hexagonal tantalum diboride by r2SCAN meta-GGA → λ_e-ph 1.12, Σλ_ν/λ for the three lowest phonon branches (ν = 1–3) 76 %, superconducting transition temperature 15 K, anisotropic T_c 16 K, McMillan T_c 16 K, Tc (Allen-Dynes) 18 K